{"formula": "Ge₂TeSe", "sg": "Pmc2₁, #26", "xc": "optB86b-vdW", "magnetic moment [μB/atom]": 0.00}
{"formula": "Ti17O32", "sg": "Imm2", "xc": "r²SCAN", "remark": "the magnetic order is undecided", "magnetic moment [μB/atom]": 0.01}
{"formula": "Rb₄Si₅O₁₂", "sg": "P-4, #81", "xc": "r2SCAN+rVV10", "magnetic moment [μB/atom]": 0.00}
{"formula": "Bi23IrO36", "sg": "P1", "xc": "r²SCAN", "magnetic moment [μB/atom]": 0.00}